{"compound": "Pd in the Mo Σ17 (530)[001] symmetric tilt GB (bcc)", "system": "lowest-energy site, one solute atom per 0.87 nm²", "method": "r2SCAN meta-GGA", "shortest Pd-Mo distance from the solute [Å]": 2.52, "Bader charge of the Pd solute [e]": -0.97, "Voronoi volume of the Pd solute [Å³]": 16.3}